r2SCAN predicts that ZrNi2Si2 (P4/nmm, tetragonal) has an ε2 at 3 eV excluding the intraband (Drude) term of 16 and an ε2 at 5 eV excluding the intraband (Drude) term of 9.3.
r2SCAN predicts that HfZr3Pd12 (P4/mmm) has an ε1 at 633 nm of 33 and an ε″(633 nm) of 34.